First-principles data

Crystal; System; Functional; Remark; Segregation energy from substitutional solution in bulk copper (negative when the solute is bound) [eV]
Hf impurity at the fcc-Cu Σ13(320)[001] STGB; Cu substitutional site, 1.7 Å off the boundary plane, 1 solute/0.69 nm²; DFT-r2SCAN; this method missed its lab check; -0.66